r2SCAN gives AgPd2CoSc4 [R-3m] (remark: metallic, and in good metals electrons carry most of the heat) a B/G ratio of 2.48, a longitudinal wave velocity of 4.99 km/s, a sound velocity v_T (shear mode) of 2.56 km/s, a mean acoustic wave velocity of 2.86 km/s, a Debye temperature (Θ_D) of 326 K and a κ_min of 0.82 W m-1 K-1.

r2SCAN shifted to the HSE06 gap gives Au2BaP4 [Fddd] a refractive index n_a at 589 nm of 4.37, a refractive index n_b at 589 nm of 4.58 and a refractive index along the c axis at 589 nm of 3.65.